## ZrNi6P4 (space group P-6m2)
DFT-PBEsol results
electrical resistivity at 300 K: 59.4 μΩ cm